transition-state theory on r2SCAN+rVV10 predicts that the reaction C6H18NSi2* → CH3* + C5H15NSi2* at a full inhibitor layer of hexamethyldisilazane (bound by SiMe3(NHSiMe3) → Si2C6H18N* + ½ H2; 1.7 per nm²) on bare TiN(100) (1.78 nm² cell) (remark: this method missed its lab check on layers' densities and losses; an unconfirmed saddle; the saddle may be that of another motion; with estimated vibrations) has an Arrhenius activation energy E_a,f of the forward step, T = 250 °C of 1.60 eV, a log10 of the forward pre-exponential factor (in s⁻¹) at 250 °C of 13.5, a decadic logarithm of the rate constant for the forward step in s⁻¹ at 250 °C of -1.9 and a log10(forward TOF / s⁻¹) at 250 °C, without the back reaction of -1.9.